Computed values

When monoclinic Bi3AuO6 (space group P2/m) is calculated with GGA-PBEsol (remark: doubtful), the total (electronic + ionic) dielectric constant is 32.9.